Relaxed structures from a DFT study of In on P's site near the interface of Al2O3 on In-terminated InP(001)

They can include metastable forms and reference structures, such as a clean host or a free molecule. Learned potentials proposed many of the starting structures, and made any amorphous part.

A periodic cell (Al58H2In57O98P47, charge +3, net moment 1 μB), relaxed in r2SCAN:
262
Lattice="11.8136 0 0 0 11.8136 0 0.3338 0.4991 31.6408" pbc="T T T"
In 0.445 0.13 0.002
O 7.521 10.639 0.027
In 2.75 3.298 0.124
In 11.498 6.111 0.153
In 5.845 0.007 0.349
In 8.854 9.185 0.577
In 2.881 9.065 0.974
P 9.954 4.507 1.431
P 4.585 4.764 1.371
P 7.334 1.687 1.557
P 10.571 10.759 1.691
P 1.32 7.341 1.802
P 7.341 7.509 1.752
P 1.554 1.858 1.974
P 4.455 10.619 2.065
In 11.18 2.863 2.78
In 5.928 3.281 3.003
In 3.256 6.194 3.001
In 8.848 0.208 3.08
In 8.82 6.024 3.168
In 11.802 9.096 3.183
In 5.961 8.977 3.309
In 2.92 0.241 3.465
In 2.193 3.693 3.899
P 10.319 7.561 4.622
P 10.225 1.651 4.739
P 4.524 1.807 4.691
P 7.338 4.614 4.677
P 7.455 10.548 4.651
P 4.417 7.577 4.763
P 1.441 10.493 4.769
In 5.989 0.198 6.19
In 11.777 0.186 6.188
In 8.783 3.169 6.191
In 5.933 6.1 6.196
In 2.958 9.077 6.233
In 8.879 9.07 6.184
In 11.575 6.357 6.435
In 3.122 2.972 6.542
P 1.434 1.596 7.748
P 7.396 1.678 7.708
P 10.322 4.588 7.678
P 4.48 4.676 7.744
P 1.518 7.591 7.717
P 7.404 7.593 7.654
P 10.338 10.528 7.681
P 4.467 10.559 7.653
In 2.997 0.158 9.226
In 8.884 0.195 9.196
In 5.953 3.155 9.231
In 11.828 3.16 9.225
In 2.971 6.107 9.242
In 8.867 6.137 9.187
In 5.937 9.075 9.166
In 11.813 9.089 9.209
P 4.478 7.588 10.645
P 7.406 10.536 10.645
P 4.444 1.692 10.653
P 10.361 1.668 10.662
P 1.472 4.657 10.665
P 7.423 4.661 10.658
P 10.366 7.58 10.655
P 1.48 10.539 10.671
In 5.969 0.242 12.135
In 2.967 3.186 12.132
In 8.919 3.193 12.138
In 2.957 9.03 12.112
In 8.883 9.061 12.141
In 11.833 0.208 12.199
In 5.965 6.139 12.179
In 11.83 6.126 12.199
P 4.452 10.527 13.488
P 7.441 1.748 13.583
P 1.479 1.762 13.605
P 4.464 4.64 13.592
P 1.497 7.617 13.646
P 10.324 10.53 13.629
P 10.38 4.626 13.659
P 7.479 7.573 13.658
In 3.023 0.237 14.929
In 5.985 9.168 14.995
In 8.908 0.289 15.097
In 5.929 3.169 15.099
In 2.994 6.107 15.078
In 11.831 3.179 15.215
In 8.935 6.064 15.204
In 11.752 9.022 15.15
P 4.602 7.582 16.449
P 1.402 10.732 16.375
P 4.627 1.458 16.46
P 7.277 10.761 16.487
P 1.559 4.69 16.608
P 10.399 1.632 16.681
P 7.412 4.567 16.657
P 10.477 7.441 16.756
In 2.967 9.119 17.465
In 8.818 9.122 17.579
In 3.044 2.928 17.674
In 6.319 6.444 17.976
In 0.34 0.416 18.205
In 8.837 2.987 18.189
O 1.473 7.957 18.362
In 6.036 0.349 18.482
In 0.463 6.168 18.466
O 7.28 8.122 18.624
O 1.495 2.031 18.794
O 7.766 1.404 19.163
O 4.441 3.318 19.158
H 9.618 4.079 19.28
O 2.632 10.171 19.304
O 8.59 10.254 19.387
O 3.372 6.002 19.658
Al 1.27 9.005 19.748
O 4.293 0.693 19.766
O 5.597 10.257 19.814
O 0.688 4.612 19.917
Al 7.105 9.311 19.94
Al 4.585 4.827 19.994
O 6.065 5.827 19.977
O 11.367 9.348 19.98
O 11.52 11.79 20.127
Al 1.096 2.929 20.246
Al 10.067 10.675 20.341
Al 3.937 10.856 20.32
O 11.715 6.971 20.644
Al 4.354 2.24 20.751
Al 7.938 1.428 20.973
O 11.382 2.482 21.015
O 6.226 2.18 21.146
Al 3.067 6.826 21.126
O 2.248 8.345 21.091
O 2.574 2.946 21.23
O 9.5 0.472 21.359
Al 0.431 5.517 21.399
O 7.13 8.258 21.414
Al 6.179 6.73 21.536
Al 10.928 8.359 21.505
O 4.737 4.03 21.587
O 8.503 3.08 21.699
O 9.543 9.589 21.654
Al 11.339 0.813 21.801
O 3.151 10.672 21.987
Al 10.228 3.281 22.133
Al 6.671 3.693 22.122
O 2.098 5.673 22.137
O 4.517 6.937 22.139
O 7.276 11.971 22.174
O 4.243 1.199 22.362
O 10.906 4.907 22.398
O 1.202 0.921 22.554
Al 3.048 4.089 22.586
O 6.906 5.461 22.556
O 9.819 7.409 22.648
Al 2.138 9.276 22.613
Al 8.433 8.599 22.709
O 0.318 9.094 22.664
Al 5.924 1.108 22.816
Al 8.912 11.537 23.038
Al 2.82 12.156 22.998
O 10.804 11.512 23.261
O 10.922 2.336 23.469
O 6.483 2.715 23.592
Al 10.236 6.038 23.635
O 1.575 3.746 23.758
O 2.863 8.134 23.788
Al 0.982 2.068 23.943
O 4.118 4.78 23.86
Al 3.782 6.589 23.929
O 8.504 10.004 23.907
Al 11.752 10.251 23.968
O 7.565 7.724 24.074
O 8.758 1.124 24.221
Al 7.254 6.011 24.233
O 1.765 10.366 24.24
O 8.93 5.195 24.449
O 2.74 1.271 24.542
O 6.076 0.49 24.602
O 11.703 6.391 24.585
Al 7.261 1.784 24.844
Al 1.151 5.12 24.853
O 5.251 6.818 24.905
Al 10.245 1.639 25.104
Al 2.391 9.011 25.25
Al 8.156 8.973 25.329
O 12.027 1.462 25.419
Al 4.998 4.71 25.391
O 6.762 4.799 25.436
O 2.583 5.967 25.386
O 10.98 9.569 25.396
O 6.338 9.615 25.639
O 9.439 7.605 25.783
Al 8.478 4.137 25.889
Al 11.374 7.785 25.873
Al 3.652 1.501 26.032
O 10.151 3.305 26.014
Al 5.404 8.183 26.037
Al 6.018 11.295 26.042
O 4.533 3.095 26.141
O 7.759 2.52 26.339
O 1.25 8.354 26.402
O 3.736 8.788 26.361
O 1.014 4.308 26.457
O 9.707 0.475 26.563
O 4.525 11.916 26.75
Al 10.274 10.503 26.856
Al 0.756 0.974 26.969
O 8.603 9.717 26.952
Al 2.598 5.135 27.111
O 4.459 5.434 27.058
Al 11.409 3.564 27.226
O 11.136 6.513 27.177
Al 9.385 6.623 27.229
O 12.075 11.17 27.197
O 2.361 1.525 27.298
O 6.557 7.561 27.312
O 8.64 5.056 27.419
O 6.879 12.094 27.424
Al 8.367 1.28 27.647
Al 2.634 8.131 27.755
Al 4.752 3.754 27.89
O 11.535 1.964 28.06
O 1.98 6.465 28.119
Al 5.523 6.426 28.309
Al 7.811 8.784 28.315
O 10.894 9.325 28.338
O 3.011 3.868 28.423
Al 5.315 0.52 28.483
Al 0.327 6.105 28.523
O 4.832 2.199 28.63
O 4.21 7.715 28.592
O 6.103 4.716 28.653
O 8.928 7.406 28.697
Al 0.464 10.295 28.681
Al 7.815 4.382 28.85
O 11.643 4.412 28.817
Al 3.023 1.987 28.925
O 2.064 9.552 28.861
O 8.453 2.746 28.969
O 6.452 9.766 28.998
O 9.079 12.132 29.107
Al 10.668 1.038 29.338
O 3.643 12.03 29.306
Al 10.174 8.318 29.675
Al 5.272 8.644 29.667
O 11.598 7.085 29.796
O 11.809 11.588 29.839
O 8.756 9.523 29.854
Al 7.762 11.038 29.865
O 6.143 7.137 29.97
Al 3.035 10.581 29.97
O 6.34 12.193 29.956
O 1.722 2.143 30.202
Al 0.49 3.437 30.151
O 8.14 4.926 30.53
O 10.904 2.308 30.673
O 4.223 9.504 30.739
H 4.276 2.728 31.05
In 8.962 3.109 31.192
O 1.225 4.664 31.21
O 10.444 8.274 31.473
O 2.144 10.923 31.45
In 6.924 6.252 31.631

A periodic cell (Al58H2In57O98P47, charge +4), relaxed in r2SCAN:
262
Lattice="11.8136 0 0 0 11.8136 0 0.3338 0.4991 31.6408" pbc="T T T"
In 0.462 0.08 0.018
In 6.526 5.651 -0.001
O 7.508 10.6 0.033
In 2.615 3.227 0.085
In 11.528 6.1 0.066
In 5.846 11.776 0.385
In 8.798 9.082 0.557
In 2.951 9.133 1.006
P 4.477 4.655 1.389
P 7.354 1.693 1.563
P 10.493 10.674 1.623
P 1.528 1.639 1.785
P 1.337 7.371 1.756
P 7.294 7.418 1.752
P 10.463 4.773 2.006
P 4.499 10.634 2.152
In 11.345 2.601 2.849
In 3.428 6.288 2.941
In 5.889 3.263 3.028
In 8.84 0.137 3.061
In 11.754 9.163 3.192
In 8.76 6.124 3.348
In 5.987 8.938 3.351
In 2.885 0.293 3.459
In 0.512 5.555 3.717
P 4.524 1.785 4.668
P 7.308 4.583 4.707
P 10.327 7.645 4.723
P 7.458 10.521 4.671
P 10.184 1.566 4.763
P 4.416 7.577 4.822
P 1.447 10.499 4.757
In 5.972 0.204 6.174
In 11.785 0.164 6.217
In 8.793 3.155 6.211
In 5.948 6.083 6.251
In 2.933 9.101 6.27
In 8.876 9.144 6.297
In 3.248 2.959 6.486
In 11.685 6.307 6.483
P 4.467 10.572 7.646
P 1.459 1.677 7.655
P 7.39 1.667 7.703
P 10.32 4.596 7.671
P 7.409 7.602 7.674
P 4.473 4.685 7.765
P 1.523 7.63 7.775
P 10.362 10.559 7.753
In 2.989 0.2 9.194
In 8.877 0.228 9.236
In 5.961 3.146 9.249
In 11.836 3.168 9.21
In 8.889 6.146 9.199
In 5.924 9.091 9.177
In 2.966 6.112 9.272
In 11.805 9.088 9.279
P 7.455 4.65 10.637
P 4.486 7.586 10.637
P 7.403 10.539 10.64
P 4.446 1.682 10.653
P 10.386 1.688 10.658
P 1.478 4.64 10.666
P 10.364 7.566 10.697
P 1.504 10.565 10.654
In 2.966 3.165 12.145
In 6.004 6.141 12.14
In 2.959 9.028 12.101
In 5.973 0.233 12.15
In 11.846 0.206 12.191
In 8.941 3.199 12.155
In 11.847 6.091 12.224
In 8.861 9.07 12.163
P 4.531 4.619 13.529
P 4.463 10.496 13.48
P 1.485 1.734 13.617
P 7.464 1.733 13.572
P 1.501 7.617 13.638
P 10.312 10.56 13.598
P 10.393 4.614 13.69
P 7.446 7.576 13.656
In 3.016 11.985 14.923
In 3.109 6.133 14.974
In 5.967 9.159 15.04
In 8.948 0.328 15.14
In 5.972 3.168 15.086
In 11.649 8.979 15.11
In 11.713 3.025 15.241
In 8.963 6.126 15.199
P 1.37 10.652 16.331
P 4.754 1.318 16.381
P 1.818 4.412 16.353
P 4.566 7.58 16.529
P 7.329 10.724 16.49
P 7.477 4.544 16.63
P 10.52 7.417 16.749
P 10.509 1.451 16.796
In 3.164 2.66 17.645
In 2.887 9.108 17.56
In 8.885 9.096 17.585
In 6.405 6.424 17.918
In 8.942 2.916 18.137
In 1.53 5.735 18.363
O 1.431 7.783 18.392
In 6.122 12.101 18.454
O 7.315 8.103 18.624
In 0.95 11.772 18.588
O 1.574 1.94 18.844
O 4.428 3.34 19.141
O 7.781 1.398 19.166
O 2.634 10.416 19.202
H 9.56 4.021 19.314
O 8.555 10.262 19.413
O 4.368 0.735 19.747
O 3.303 5.982 19.658
O 5.579 10.232 19.798
O 0.742 4.609 19.942
O 6.012 5.891 19.944
Al 0.825 8.378 19.893
Al 7.091 9.303 19.913
Al 4.602 4.831 19.974
O 11.127 9.248 19.968
Al 1.126 2.891 20.255
Al 3.959 10.905 20.29
O 11.594 11.672 20.282
Al 10.014 10.717 20.356
Al 4.39 2.259 20.745
O 11.816 7.109 20.886
Al 7.946 1.45 20.961
O 11.404 2.479 21.007
O 2.27 8.393 20.986
O 6.242 2.214 21.151
O 2.6 2.946 21.239
Al 3.083 6.87 21.158
O 9.52 0.518 21.351
Al 0.443 5.531 21.409
O 7.118 8.284 21.421
Al 6.192 6.745 21.515
O 4.744 4.068 21.57
Al 10.803 8.46 21.646
O 8.507 3.102 21.711
Al 11.347 0.821 21.84
O 9.477 9.741 21.782
O 3.168 10.705 21.958
Al 10.236 3.291 22.101
Al 6.706 3.709 22.125
O 2.125 5.692 22.131
O 4.533 6.951 22.121
O 7.283 11.983 22.158
O 4.257 1.217 22.355
O 10.876 4.943 22.353
O 6.917 5.485 22.544
Al 2.133 9.327 22.534
O 1.214 0.937 22.572
Al 3.065 4.095 22.578
O 0.308 9.198 22.641
O 9.729 7.463 22.679
Al 5.935 1.122 22.804
Al 8.335 8.665 22.761
Al 8.915 11.515 23.018
Al 2.838 12.174 22.998
O 10.797 11.574 23.333
O 10.934 2.367 23.451
O 6.479 2.734 23.592
Al 10.206 6.059 23.608
O 1.568 3.779 23.733
O 2.838 8.145 23.714
Al 0.998 2.097 23.941
O 4.12 4.786 23.854
Al 3.765 6.595 23.925
O 8.441 10.046 23.974
Al 11.787 10.323 23.991
O 7.513 7.755 24.111
O 8.753 1.132 24.198
Al 7.235 6.034 24.233
O 1.796 10.4 24.227
O 8.919 5.225 24.45
O 2.752 1.304 24.539
O 11.685 6.421 24.54
O 6.068 0.501 24.602
Al 7.264 1.786 24.823
Al 1.135 5.151 24.822
O 5.242 6.823 24.889
Al 10.247 1.633 25.059
Al 2.392 9.007 25.199
O 12.03 1.491 25.412
Al 5.006 4.702 25.375
O 6.762 4.812 25.434
O 2.569 5.997 25.351
Al 8.128 8.993 25.367
O 10.981 9.592 25.379
O 6.321 9.629 25.677
O 9.425 7.638 25.778
Al 11.364 7.811 25.843
Al 8.47 4.138 25.874
Al 3.662 1.511 26.03
O 10.137 3.304 25.987
Al 5.403 8.181 26.027
Al 6.007 11.312 26.046
O 4.544 3.1 26.135
O 7.748 2.519 26.318
O 3.729 8.77 26.32
O 1.005 4.332 26.422
O 1.246 8.369 26.361
O 9.7 0.475 26.562
Al 10.271 10.508 26.842
O 4.52 11.927 26.766
Al 0.764 0.986 26.953
O 4.458 5.447 27.031
O 8.599 9.73 26.981
Al 2.6 5.144 27.073
O 11.13 6.531 27.135
Al 11.405 3.566 27.18
Al 9.381 6.63 27.203
O 12.069 11.186 27.183
O 2.365 1.529 27.29
O 6.559 7.565 27.315
O 8.639 5.061 27.412
O 6.87 12.084 27.446
Al 8.35 1.275 27.613
Al 2.639 8.138 27.716
Al 4.745 3.765 27.878
O 11.538 1.975 28.042
O 1.988 6.474 28.077
Al 5.505 6.435 28.296
Al 7.814 8.779 28.322
O 10.897 9.335 28.322
O 3.003 3.884 28.378
Al 5.306 0.535 28.502
Al 0.333 6.112 28.466
O 4.82 2.212 28.629
O 4.216 7.736 28.58
Al 0.481 10.289 28.65
O 6.086 4.738 28.653
O 8.93 7.396 28.689
Al 7.796 4.424 28.841
O 11.603 4.433 28.766
O 2.082 9.554 28.82
Al 3.005 2.017 28.913
O 8.331 2.741 28.889
O 6.472 9.755 29.04
O 9.071 12.175 29.138
Al 10.702 1.007 29.306
O 3.635 12.039 29.341
Al 10.182 8.307 29.649
O 11.656 7.135 29.734
Al 5.28 8.63 29.684
O 11.844 11.579 29.826
O 8.787 9.528 29.86
Al 7.758 11.032 29.868
O 6.129 7.109 29.99
Al 3.036 10.559 29.96
O 6.349 12.218 29.979
Al 0.394 3.425 30.101
O 1.682 2.188 30.152
O 10.814 2.308 30.615
O 8.12 4.811 30.581
O 4.236 9.498 30.752
H 4.25 2.914 30.892
In 8.736 2.79 30.979
O 1.099 4.664 31.181
O 2.105 10.816 31.434
O 10.363 8.127 31.457

A periodic cell (Al58H2In57O98P47, charge +4), relaxed in r2SCAN:
262
Lattice="11.8136 0 0 0 11.8136 0 0.3338 0.4991 31.6408" pbc="T T T"
In 2.683 3.241 0.022
In 6.592 5.752 0.01
O 7.508 10.635 0.03
In 11.47 6.08 0.139
In 5.827 11.801 0.348
In 8.834 9.165 0.551
In 2.856 9.048 0.959
P 9.958 4.478 1.435
P 7.328 1.669 1.544
P 4.481 4.732 1.481
P 10.55 10.737 1.677
P 1.299 7.319 1.813
P 7.339 7.477 1.766
P 1.545 1.741 1.911
P 4.455 10.577 2.055
In 11.252 2.87 2.767
In 6.01 3.277 3.023
In 3.298 6.373 3.026
In 8.874 0.226 3.077
In 8.856 6.009 3.17
In 11.785 9.098 3.182
In 5.984 8.981 3.32
In 2.916 0.165 3.461
In 2.611 3.571 3.523
P 10.315 7.571 4.62
P 7.487 10.551 4.637
P 10.259 1.676 4.721
P 4.548 1.757 4.655
P 7.369 4.625 4.694
P 4.456 7.62 4.835
P 1.425 10.471 4.78
In 6.039 0.162 6.208
In 11.784 0.202 6.186
In 8.817 3.171 6.199
In 5.987 6.112 6.229
In 8.902 9.088 6.192
In 2.949 9.104 6.278
In 11.571 6.401 6.446
In 3.275 2.959 6.528
P 1.468 1.676 7.66
P 7.412 1.687 7.697
P 10.345 4.609 7.664
P 1.519 7.601 7.732
P 7.434 7.622 7.667
P 10.357 10.547 7.683
P 4.475 10.583 7.657
P 4.519 4.702 7.754
In 3.002 0.214 9.203
In 8.901 0.21 9.202
In 11.855 3.187 9.207
In 2.974 6.114 9.249
In 8.903 6.157 9.193
In 5.946 9.094 9.175
In 11.817 9.105 9.231
In 5.984 3.161 9.25
P 10.389 1.694 10.634
P 7.47 4.667 10.643
P 4.488 7.595 10.623
P 1.503 10.573 10.64
P 7.416 10.556 10.635
P 4.46 1.707 10.652
P 1.488 4.661 10.665
P 10.38 7.594 10.676
In 5.986 0.251 12.144
In 2.98 3.195 12.141
In 8.954 3.203 12.148
In 6.004 6.154 12.141
In 2.965 9.042 12.09
In 11.848 0.227 12.178
In 11.853 6.124 12.214
In 8.877 9.081 12.152
P 4.53 4.64 13.543
P 4.467 10.519 13.469
P 1.487 1.765 13.6
P 7.47 1.751 13.58
P 1.506 7.641 13.635
P 7.456 7.593 13.645
P 10.33 10.57 13.594
P 10.39 4.643 13.679
In 3.023 12.022 14.904
In 3.097 6.155 14.987
In 5.981 9.18 15.024
In 8.922 0.288 15.118
In 5.964 3.177 15.098
In 11.682 9.014 15.129
In 11.775 3.117 15.22
In 8.969 6.154 15.207
P 1.378 10.726 16.335
P 4.727 1.351 16.402
P 1.795 4.501 16.417
P 4.563 7.623 16.501
P 7.313 10.737 16.509
P 7.454 4.578 16.631
P 10.426 1.579 16.741
P 10.529 7.444 16.755
In 2.889 9.157 17.532
In 8.865 9.092 17.601
In 3.124 2.703 17.657
In 6.348 6.44 17.932
In 8.845 2.97 18.19
In 0.429 0.311 18.279
In 1.414 5.843 18.436
O 1.451 7.864 18.378
In 6.052 12.099 18.494
O 7.282 8.111 18.62
O 1.489 2.034 18.806
O 7.748 1.393 19.169
O 4.413 3.318 19.157
H 9.552 4.042 19.339
O 2.464 10.175 19.332
O 8.527 10.259 19.415
O 4.254 0.685 19.749
O 3.267 5.97 19.682
O 5.515 10.221 19.781
O 5.976 5.886 19.949
Al 1.08 8.737 19.856
Al 7.05 9.305 19.918
O 0.697 4.635 19.966
Al 4.565 4.817 19.991
O 11.216 9.331 19.961
O 11.497 11.777 20.169
Al 1.09 2.927 20.27
Al 10.005 10.705 20.347
Al 3.837 10.839 20.288
Al 4.345 2.231 20.751
O 11.932 7.18 20.821
Al 7.921 1.44 20.975
O 11.368 2.5 21.016
O 6.209 2.191 21.144
O 2.353 8.392 21.099
O 2.571 2.949 21.241
Al 3.073 6.843 21.197
O 9.484 0.509 21.373
Al 0.431 5.601 21.411
O 7.108 8.276 21.414
Al 6.177 6.738 21.528
O 4.724 4.053 21.584
Al 10.881 8.448 21.577
O 8.481 3.099 21.708
O 9.503 9.7 21.743
Al 11.312 0.83 21.811
O 3.139 10.716 21.998
Al 10.212 3.317 22.116
Al 6.669 3.696 22.125
O 2.111 5.679 22.17
O 4.528 6.921 22.159
O 7.255 11.971 22.167
O 10.874 4.966 22.349
O 4.233 1.233 22.365
O 6.909 5.468 22.541
O 1.177 0.942 22.561
Al 3.043 4.086 22.601
O 9.781 7.459 22.649
O 0.326 9.212 22.643
Al 2.151 9.319 22.615
Al 8.378 8.643 22.73
Al 5.91 1.111 22.815
Al 2.808 0.382 22.991
Al 8.896 11.523 23.031
O 10.781 11.572 23.322
O 10.9 2.388 23.469
O 6.461 2.722 23.595
Al 10.211 6.068 23.617
O 1.554 3.765 23.758
O 2.85 8.144 23.791
Al 0.956 2.095 23.941
O 4.107 4.774 23.877
Al 3.759 6.585 23.955
O 8.449 10.027 23.951
Al 11.765 10.315 23.993
O 7.535 7.732 24.083
O 8.727 1.132 24.216
Al 7.245 6.014 24.225
O 1.771 10.389 24.277
O 8.924 5.211 24.446
O 2.724 1.301 24.536
O 6.049 0.496 24.605
O 11.681 6.413 24.569
Al 7.238 1.79 24.846
Al 1.127 5.137 24.846
O 5.233 6.812 24.923
Al 10.225 1.634 25.073
Al 2.378 9.015 25.257
Al 8.125 8.975 25.348
O 12.006 1.477 25.413
Al 4.998 4.702 25.394
O 6.758 4.8 25.431
O 2.56 5.978 25.387
O 10.966 9.577 25.386
O 6.313 9.608 25.667
O 9.414 7.617 25.792
Al 8.466 4.137 25.885
Al 11.353 7.798 25.869
Al 3.645 1.5 26.018
O 10.125 3.298 26.012
Al 5.999 11.294 26.039
O 4.533 3.088 26.148
Al 5.384 8.174 26.055
O 7.733 2.522 26.348
O 0.993 4.316 26.449
O 1.231 8.356 26.407
O 3.718 8.778 26.373
O 9.691 0.475 26.563
Al 10.252 10.503 26.844
O 4.509 11.917 26.753
Al 0.742 0.972 26.952
O 8.584 9.719 26.971
Al 2.58 5.131 27.102
O 4.441 5.425 27.059
Al 11.39 3.558 27.207
O 11.116 6.515 27.166
Al 9.366 6.622 27.228
O 12.055 11.17 27.184
O 2.347 1.518 27.281
O 6.539 7.553 27.338
O 8.621 5.054 27.423
O 6.86 12.084 27.43
Al 8.347 1.273 27.635
Al 2.617 8.119 27.753
Al 4.735 3.745 27.89
O 11.538 1.964 28.062
O 1.965 6.455 28.118
Al 5.495 6.412 28.317
Al 7.802 8.774 28.321
O 10.882 9.315 28.329
O 2.989 3.858 28.419
Al 5.298 0.517 28.48
Al 0.309 6.097 28.506
O 4.812 2.195 28.645
O 4.192 7.704 28.6
O 6.082 4.707 28.658
O 8.915 7.397 28.708
Al 0.456 10.281 28.656
O 11.608 4.409 28.801
Al 3.003 1.972 28.898
Al 7.792 4.384 28.851
O 2.052 9.542 28.854
O 8.434 2.747 28.978
O 6.453 9.742 29.032
O 9.058 12.13 29.106
Al 10.656 1.015 29.314
O 3.622 12.023 29.303
Al 10.174 8.309 29.672
Al 5.256 8.626 29.677
O 11.594 7.077 29.787
O 11.803 11.575 29.818
O 8.763 9.521 29.873
Al 7.747 11.03 29.863
O 6.091 7.103 30.009
Al 3.018 10.57 29.959
O 6.32 12.183 29.957
Al 0.452 3.412 30.114
O 1.73 2.153 30.202
O 8.095 4.903 30.554
O 10.89 2.279 30.66
O 4.207 9.498 30.737
H 4.364 2.832 31.044
In 8.933 3.065 31.158
O 1.182 4.639 31.19
O 2.122 10.897 31.442
O 10.437 8.249 31.477
In 0.747 0.594 31.629
